Computed values

We ran r2SCAN on the N-Si pair (NO–SiAl) in rhombohedral lanthanum aluminate (R-3c) (ground-state structure at each charge state q) (remark: rough, as the host's stress is far from linear; not checked against measurements) and found that its pressure coefficient of the energy separation from the VBM up to the (+4/+1) level is -36 meV/GPa and its rate of change with pressure of EC − ET for the (+4/+1) level is 30 meV/GPa.